rVV10 run on Sn2ZrS4Se2 (P3m1), +1.5% uniaxial deformation along [11-20] finished: energy relative to the unstrained cell = 1.646 meV/atom, uniaxial stress, positive in tension = 1.419 GPa